Computed values

the reaction BNB* → BN* + B* on Ru(0001) / harmonic transition-state theory on RPBE//rev-vdW-DF2 / log10 of the forward rate constant in s⁻¹ at 200 °C: -4.1 / log10 of the forward rate constant in s⁻¹ at 300 °C: -1.1 / log10 of the forward rate constant in s⁻¹ at 400 °C: 1.0 / 300 °C reverse rate constant per site at unit coverages, log10(k/s⁻¹): 4.8
the reaction Al(iPr-amd)Cl* → Al(iPr-amd)* + Cl* on Al/Ni-terminated NiAl(110), iPr-amd: N,N'-diisopropylacetamidinate / harmonic transition-state theory on rev-vdW-DF2 (remark: this method missed its lab check on barriers) / log10 of the forward rate constant in s⁻¹ at 200 °C: 8.7 / log10 of the forward rate constant in s⁻¹ at 300 °C: 9.4 / log10 of the forward rate constant in s⁻¹ at 400 °C: 9.9 / 300 °C reverse rate constant per site at unit coverages, log10(k/s⁻¹): 12.3
the reaction Ti(C2H4)(CH3)Cl2* → Ti(CH3)Cl2* + C2H4* on Al-terminated γ-TiAl(110) / harmonic transition-state theory on RPBE//rev-vdW-DF2 / log10 of the forward rate constant in s⁻¹ at 200 °C: 7.2 / log10 of the forward rate constant in s⁻¹ at 300 °C: 8.2 / log10 of the forward rate constant in s⁻¹ at 400 °C: 9.0
CCHCHCHC* → CHCHCHC* + C* on N-precovered Rh(111) (4.0 N/nm²), 1.01 nm² cell / harmonic transition-state theory on r2SCAN+rVV10//rev-vdW-DF2 (remark: the same calculation in rev-vdW-DF2 missed its lab check on clean surfaces' barriers; the slab's lower magnetic state isn't used) / log10 of the forward rate constant in s⁻¹ at 200 °C: -5.2 / log10 of the forward rate constant in s⁻¹ at 300 °C: -2.1 / log10 of the forward rate constant in s⁻¹ at 400 °C: 0.1
the reaction Al(Me-amd)I* → AlI* + Me-amd* on Al-terminated θ-CuAl2(001), Me-amd: N,N'-dimethylacetamidinate / harmonic transition-state theory on RPBE//rev-vdW-DF2 / log10 of the forward rate constant in s⁻¹ at 200 °C: 11.2 / log10 of the forward rate constant in s⁻¹ at 300 °C: 11.7 / log10 of the forward rate constant in s⁻¹ at 400 °C: 12.1 / 300 °C reverse rate constant per site at unit coverages, log10(k/s⁻¹): 8.8
reaction CH2NH2* → CH2* + NH2* on Si/Ti-terminated C54-TiSi2(131) (axes a < b < c) / harmonic transition-state theory on RPBE//rev-vdW-DF2 / log10 of the forward rate constant in s⁻¹ at 200 °C: 4.1 / log10 of the forward rate constant in s⁻¹ at 300 °C: 5.7 / log10 of the forward rate constant in s⁻¹ at 400 °C: 6.9 / 300 °C reverse rate constant per site at unit coverages, log10(k/s⁻¹): -0.7
surface reaction NO(ads) → N(ads) + O(ads) on Ni/Si-terminated NiSi(111) / harmonic transition-state theory on RPBE//rev-vdW-DF2 / log10 of the forward rate constant in s⁻¹ at 200 °C: 11.6 / log10 of the forward rate constant in s⁻¹ at 300 °C: 11.9 / log10 of the forward rate constant in s⁻¹ at 400 °C: 12.1 / 300 °C reverse rate constant per site at unit coverages, log10(k/s⁻¹): -10.7
reaction star-C4* → CCC* + C* on Al/Ir-terminated IrAl(110), star-C4: three bare carbon atoms around a fourth / harmonic transition-state theory on RPBE//rev-vdW-DF2 / log10 of the forward rate constant in s⁻¹ at 200 °C: 5.6 / log10 of the forward rate constant in s⁻¹ at 300 °C: 7.0 / log10 of the forward rate constant in s⁻¹ at 400 °C: 7.9 / 300 °C reverse rate constant per site at unit coverages, log10(k/s⁻¹): 0.6
decomposition of surface-bound H₂ to 2 surface-bound hydrogen atoms on Ir(111) already carrying 9.7 O per nm², 1.03 nm² cell / harmonic transition-state theory on r2SCAN+rVV10//rev-vdW-DF2 (remark: the same calculation in rev-vdW-DF2 missed its lab check on clean surfaces' barriers; the barrier may be too high, as the path starts above the reactants' lowest state; a stray imaginary mode, so a lower structure may lie near; the layer rearranges into a higher form than its reference, and a lower one may exist; the search may have missed a lower arrangement of the layer; DFT didn't follow the whole path) / log10 of the forward rate constant in s⁻¹ at 200 °C: 8.4 / log10 of the forward rate constant in s⁻¹ at 300 °C: 9.0 / log10 of the forward rate constant in s⁻¹ at 400 °C: 9.5 / log10 γ (reaction probability per gas-phase collision with the surface, no blocking by the layer, 300 °C): -2.6
reaction Mo(N(CH3)2)(NH2)* → Mo(N(CH3)2)(NH)* + H* on Mo/N-terminated β-Mo2N(001) / harmonic transition-state theory on optB88-vdW//rev-vdW-DF2 (remark: the same calculation in rev-vdW-DF2 missed its lab check on barriers) / log10 of the forward rate constant in s⁻¹ at 200 °C: 1.4 / log10 of the forward rate constant in s⁻¹ at 300 °C: 3.5 / log10 of the forward rate constant in s⁻¹ at 400 °C: 5.0 / 300 °C reverse rate constant per site at unit coverages, log10(k/s⁻¹): 1.7
CH₃C(CH₂)CH₃_ads → CH₃C(CH₂)CH₂_ads + H_ads on silicon-terminated Mo₃Si(110) / harmonic transition-state theory on r2SCAN+rVV10//rev-vdW-DF2 (remark: the same calculation in rev-vdW-DF2 missed its lab check on barriers) / log10 of the forward rate constant in s⁻¹ at 200 °C: 7.0 / log10 of the forward rate constant in s⁻¹ at 300 °C: 7.9 / log10 of the forward rate constant in s⁻¹ at 400 °C: 8.4 / 300 °C reverse rate constant per site at unit coverages, log10(k/s⁻¹): 8.3 / log10 of the reactive sticking coefficient at 300 °C: -3.0
COOH* → CO* + OH* on Si-terminated IrSi(011) (lattice parameters b < a < c) / harmonic transition-state theory on RPBE//rev-vdW-DF2 (remark: the saddle is mainly another motion than the bond's breaking) / log10 of the forward rate constant in s⁻¹ at 200 °C: 3.7 / log10 of the forward rate constant in s⁻¹ at 300 °C: 5.4 / log10 of the forward rate constant in s⁻¹ at 400 °C: 6.7 / 300 °C reverse rate constant per site at unit coverages, log10(k/s⁻¹): -4.4
the reaction HCO* → CO* + H* on Al-terminated Al3Ta(110) / harmonic transition-state theory on optB88-vdW//rev-vdW-DF2 (remark: the same calculation in rev-vdW-DF2 missed its lab check on barriers) / log10 of the forward rate constant in s⁻¹ at 200 °C: 2.8 / log10 of the forward rate constant in s⁻¹ at 300 °C: 4.7 / log10 of the forward rate constant in s⁻¹ at 400 °C: 6.0 / 300 °C reverse rate constant per site at unit coverages, log10(k/s⁻¹): 6.0
MoO(OH)Cl₂* → MoOCl₂* + OH* on the Si-terminated (10-11) surface of hexagonal MoSi₂ / harmonic transition-state theory on optB88-vdW//rev-vdW-DF2 (remark: the same calculation in rev-vdW-DF2 missed its lab check on barriers) / log10 of the forward rate constant in s⁻¹ at 200 °C: 9.6 / log10 of the forward rate constant in s⁻¹ at 300 °C: 10.1 / log10 of the forward rate constant in s⁻¹ at 400 °C: 10.6 / 300 °C reverse rate constant per site at unit coverages, log10(k/s⁻¹): 2.6
splitting of surface-bound Ti(N(CH₃)₂)Cl₂ into TiCl₂ and N(CH₃)₂ adsorbates on the nitrogen/titanium-terminated (100) face of TiN / harmonic transition-state theory on RPBE//rev-vdW-DF2 / log10 of the forward rate constant in s⁻¹ at 200 °C: -3.7 / log10 of the forward rate constant in s⁻¹ at 300 °C: -0.8 / log10 of the forward rate constant in s⁻¹ at 400 °C: 1.2 / 300 °C reverse rate constant per site at unit coverages, log10(k/s⁻¹): 4.0
reaction Al(dmap)(CH3)* → Al(dmap)* + CH3* on Ni(111), dmap: 1-dimethylamino-2-propoxide / harmonic transition-state theory on r2SCAN+rVV10//rev-vdW-DF2 (remark: the same calculation in rev-vdW-DF2 missed its lab check on barriers) / log10 of the forward rate constant in s⁻¹ at 200 °C: 8.2 / log10 of the forward rate constant in s⁻¹ at 300 °C: 9.0 / log10 of the forward rate constant in s⁻¹ at 400 °C: 9.5 / 300 °C reverse rate constant per site at unit coverages, log10(k/s⁻¹): 7.1
elementary step H₂* + F* → HF* + H* on TaSi₂(10-12) with Si termination / harmonic transition-state theory on RPBE//rev-vdW-DF2 (remark: DFT didn't follow the whole path) / log₁₀(k1/s⁻¹), forward step, per site with θ = 1 for each adsorbed reactant, T = 200 °C: -4.9 / log₁₀(k1/s⁻¹), forward step, per site with θ = 1 for each adsorbed reactant, T = 300 °C: -2.5 / log₁₀(k1/s⁻¹), forward step, per site with θ = 1 for each adsorbed reactant, T = 400 °C: -0.9 / 300 °C reverse rate constant per site at unit coverages, log10(k/s⁻¹): 6.3
SiH₃SiH₂* → SiH₃* + SiH₂* on the Sc/Si-terminated ScSi(010) surface (lattice parameters c < a < b) / harmonic transition-state theory on r2SCAN+rVV10//rev-vdW-DF2 (remark: the same calculation in rev-vdW-DF2 missed its lab check on barriers) / log10 of the forward rate constant in s⁻¹ at 200 °C: 5.7 / log10 of the forward rate constant in s⁻¹ at 300 °C: 6.9 / log10 of the forward rate constant in s⁻¹ at 400 °C: 7.7
MoO(acac)* → MoO* + acac* on Mo(111), acac: acetylacetonate / harmonic transition-state theory on optB88-vdW//rev-vdW-DF2 (remark: the same calculation in rev-vdW-DF2 missed its lab check on barriers; only an estimate, as no saddle converged) / log10 of the forward rate constant in s⁻¹ at 200 °C: 3.2 / log10 of the forward rate constant in s⁻¹ at 300 °C: 5.1 / log10 of the forward rate constant in s⁻¹ at 400 °C: 6.4 / 300 °C reverse rate constant per site at unit coverages, log10(k/s⁻¹): 4.3
surface reaction CO₂_ads → CO_ads + O_ads on single-crystal Pt(111) / harmonic transition-state theory on optB88-vdW//rev-vdW-DF2 (remark: the same calculation in rev-vdW-DF2 missed its lab check on barriers) / log10 of the forward rate constant in s⁻¹ at 200 °C: -1.5 / log10 of the forward rate constant in s⁻¹ at 300 °C: 0.6 / log10 of the forward rate constant in s⁻¹ at 400 °C: 2.1 / 300 °C reverse rate constant per site at unit coverages, log10(k/s⁻¹): 4.4 / log10 of the reactive sticking coefficient at 300 °C: -11.4
the reaction AlHF* → AlF* + H* on Al/Rh-terminated RhAl(110) / harmonic transition-state theory on optB88-vdW//rev-vdW-DF2 (remark: the same calculation in rev-vdW-DF2 missed its lab check on barriers; a bond is so stretched that an adsorbate may be little more than its pieces) / log10 of the forward rate constant in s⁻¹ at 200 °C: 13.0 / log10 of the forward rate constant in s⁻¹ at 300 °C: 13.0 / log10 of the forward rate constant in s⁻¹ at 400 °C: 13.0
reaction Zn(N(CH3)2)(C2H5)* → Zn(C2H5)* + N(CH3)2* on W(110) / harmonic transition-state theory on rev-vdW-DF2 (remark: this method missed its lab check on barriers; no saddle, as the path falls straight to the products) / log10 of the forward rate constant in s⁻¹ at 200 °C: 13.0 / log10 of the forward rate constant in s⁻¹ at 300 °C: 13.1 / log10 of the forward rate constant in s⁻¹ at 400 °C: 13.1 / 300 °C reverse rate constant per site at unit coverages, log10(k/s⁻¹): 8.1 / log10 of the reactive sticking coefficient at 300 °C: 0.0
reaction Sc(Me-amd)2* + H* → Sc(Me-amd)* + HMe-amd* on Al/Sc-terminated Al3Sc(111), HMe-amd: N,N'-dimethylacetamidine, Me-amd: N,N'-dimethylacetamidinate / harmonic transition-state theory on r2SCAN+rVV10//rev-vdW-DF2 (remark: the same calculation in rev-vdW-DF2 missed its lab check on barriers) / log₁₀(k1/s⁻¹), forward step, per site with θ = 1 for each adsorbed reactant, T = 200 °C: -11.3 / log₁₀(k1/s⁻¹), forward step, per site with θ = 1 for each adsorbed reactant, T = 300 °C: -7.1 / log₁₀(k1/s⁻¹), forward step, per site with θ = 1 for each adsorbed reactant, T = 400 °C: -4.2 / 300 °C reverse rate constant per site at unit coverages, log10(k/s⁻¹): 5.1
Langmuir–Hinshelwood reaction of NH₃* with O* yielding NH₂* and OH* on N-terminated epsilon-TaN(10-11) / harmonic transition-state theory on rev-vdW-DF2 (remark: this method missed its lab check on barriers) / log₁₀(k1/s⁻¹), forward step, per site with θ = 1 for each adsorbed reactant, T = 200 °C: 4.4 / log₁₀(k1/s⁻¹), forward step, per site with θ = 1 for each adsorbed reactant, T = 300 °C: 5.8 / log₁₀(k1/s⁻¹), forward step, per site with θ = 1 for each adsorbed reactant, T = 400 °C: 6.7 / 300 °C reverse rate constant per site at unit coverages, log10(k/s⁻¹): 5.2
elementary step HI* + O* → OH* + I* on CoSi₂(111) with Si termination / harmonic transition-state theory on optB88-vdW//rev-vdW-DF2 (remark: the same calculation in rev-vdW-DF2 missed its lab check on barriers) / log₁₀(k1/s⁻¹), forward step, per site with θ = 1 for each adsorbed reactant, T = 200 °C: 12.4 / log₁₀(k1/s⁻¹), forward step, per site with θ = 1 for each adsorbed reactant, T = 300 °C: 12.5 / log₁₀(k1/s⁻¹), forward step, per site with θ = 1 for each adsorbed reactant, T = 400 °C: 12.6 / 300 °C reverse rate constant per site at unit coverages, log10(k/s⁻¹): -0.5
the reaction Al(CH3)F* → Al(CH3)* + F* on Al-terminated RuAl(100) / harmonic transition-state theory on RPBE//rev-vdW-DF2 / log10 of the forward rate constant in s⁻¹ at 200 °C: 3.2 / log10 of the forward rate constant in s⁻¹ at 300 °C: 4.8 / log10 of the forward rate constant in s⁻¹ at 400 °C: 6.0 / 300 °C reverse rate constant per site at unit coverages, log10(k/s⁻¹): 9.6
CH₂C(CH₂)NH* → CH₂C(CH₂)N* + H* step on the Ni-terminated δ-Ni₂Si(100) slab (axes b < a < c) / harmonic transition-state theory on RPBE//rev-vdW-DF2 / log10 of the forward rate constant in s⁻¹ at 200 °C: 0.8 / log10 of the forward rate constant in s⁻¹ at 300 °C: 2.9 / log10 of the forward rate constant in s⁻¹ at 400 °C: 4.4 / 300 °C reverse rate constant per site at unit coverages, log10(k/s⁻¹): 4.6
reaction Al(iPr-amd)* → Al* + iPr-amd* on Al/Co-terminated CoAl(110), iPr-amd: N,N'-diisopropylacetamidinate / harmonic transition-state theory on optB88-vdW//rev-vdW-DF2 (remark: the same calculation in rev-vdW-DF2 missed its lab check on barriers; the program warned about an electronic state; DFT didn't follow the whole path) / log10 of the forward rate constant in s⁻¹ at 200 °C: -11.0 / log10 of the forward rate constant in s⁻¹ at 300 °C: -7.2 / log10 of the forward rate constant in s⁻¹ at 400 °C: -4.6 / 300 °C reverse rate constant per site at unit coverages, log10(k/s⁻¹): 4.7
dissociation of adsorbed HCO into adsorbed CO and an adsorbed H atom on Si-terminated PtSi(011) (axes b < a < c) / harmonic transition-state theory on rev-vdW-DF2 (remark: this method missed its lab check on barriers) / log10 of the forward rate constant in s⁻¹ at 200 °C: 7.8 / log10 of the forward rate constant in s⁻¹ at 300 °C: 9.0 / log10 of the forward rate constant in s⁻¹ at 400 °C: 9.9 / 300 °C reverse rate constant per site at unit coverages, log10(k/s⁻¹): 6.6